Compound  Symmetry  System  Theory  Remark  Total magnetic moment per cell [Bohr magnetons]  Largest atomic spin magnetic moment [Bohr magnetons]
VMo<sub>2</sub>WTe<sub>8</sub>  P-6m2  Cr substituting for W (Cr<sub>W</sub>), 1-in-4 replacement  vdW-DF2  doubtful: the moment doesn't fit the electron count, so bands are partly filled on this k-mesh  3.807  0.953
VMgO<sub>3</sub>  Cmcm  In substituting for Mg (In<sub>Mg</sub>), 1-in-6 replacement  v2-sregTM  -  7.076  1.118